Calculated properties

[HSE] diamond cubic Si (Fd-3m), In on Si's site next to interstitial C, charge 0, spin 1/2, about Cs symmetry, nucleus: Si with 4 Si at 2.33 to 2.36 Å, 3.16 Å from the atom with the most spin, mean of 2 alike (remark: sensitive to the k-mesh; rough, as it's sensitive to the k-mesh; the isotropic part lacks core polarization): ²⁹Si HFC Axx (principal value of smallest magnitude) = -29.3 MHz, intermediate-magnitude principal value of the ²⁹Si hyperfine tensor = -30.3 MHz, largest-magnitude principal component of A(²⁹Si) = -44.2 MHz
[HSE] 4H-silicon carbide, oxygen-vacancy pair (O_C–Vac_Si), 4H polytype, charge -1, spin 1/2, on the hexagonal site of C and the quasi-cubic site of Si, about C1 symmetry, nucleus: Si with 4 C at 1.83 to 1.91 Å, 1.83 Å from the atom with the most spin (remark: the isotropic part lacks core polarization): ²⁹Si HFC Axx (principal value of smallest magnitude) = 31.2 MHz, intermediate-magnitude principal value of the ²⁹Si hyperfine tensor = 31.6 MHz, largest-magnitude principal component of A(²⁹Si) = 33.2 MHz
[HSE] low quartz (silicon dioxide), germanium-nitrogen pair (Ge_Si–N_O), charge +1, spin 1, about C1 symmetry, nucleus: Si with 3 O at 1.58 Å and 1 N at 1.81 Å, 1.81 Å from the atom with the most spin (remark: the isotropic part lacks core polarization): ²⁹Si HFC Axx (principal value of smallest magnitude) = 18.8 MHz, intermediate-magnitude principal value of the ²⁹Si hyperfine tensor = 20.3 MHz, largest-magnitude principal component of A(²⁹Si) = 20.6 MHz
[HSE] Si2N2O (Cmc21), Al on Si's site next to interstitial H, charge +1, spin 1/2, about C1 symmetry, nucleus: Si with 1 O at 1.61 Å and 3 N at 1.70 to 1.77 Å, 1.77 Å from the atom with the most spin (remark: the isotropic part lacks core polarization): ²⁹Si HFC Axx (principal value of smallest magnitude) = 25.4 MHz, intermediate-magnitude principal value of the ²⁹Si hyperfine tensor = 26.0 MHz, largest-magnitude principal component of A(²⁹Si) = 26.8 MHz